Computed values

compound  space group  method  energy of formation [eV per atom]
AlLiS2  P-3m1  DFT (PBEsol)  -1.3